| Crystal | Symmetry | Functional | Remark | Result |
|---|---|---|---|---|
| NaLuTe2 | P-3m1 | DFT (PBEsol) | - | elastic constant C13 16.28 GPa; elastic constant C33 54.17 GPa; elastic constant C44 18.43 GPa; Poisson's ratio (Hill average) 0.244; longitudinal speed of sound in a polycrystal 3.087 km/s; transverse speed of sound in a polycrystal 1.795 km/s |
| ZnSc2HfO6 | R-3 | TM | doubtful | mean electron mass 2.29 m_e |
| SrPbBrCl3 | Pmm2 | DFT (PBEsol) | doubtful: the cell and its end members may not have kept one structure | energy of mixing from SrPbCl4 and SrPbBr4 in the P4/mmm structure 8.835 meV/atom |
| Ga4TeS3Se2 | Cm | DFT (PBEsol) | doubtful: the cell and its end members may not have kept one structure | energy of mixing from Ga2S2Se and Ga2Te2Se in the I41md structure 1.584 meV/atom |